First-principles data

At the r²SCAN+U level, PbNiO3 (lead nickelate) [R-3, #148] shows an enthalpy of formation of -1.1 eV per atom.

According to r2SCAN, ErZrSbO5 [P2/c, #13] has a crystallographic density Dx of 6.62 g cm⁻³ and an E_hull (compound itself excluded from the hull) of 94 meV atom⁻¹.

At the r²SCAN+rVV10 level, Si2Bi2Se [P-1, #2] shows a calculated lowest direct bandgap of 0.35 eV.

At the r2SCAN level, Ba2Mn5N5 [I4/m] shows an enthalpy of formation of -0.6 eV per atom.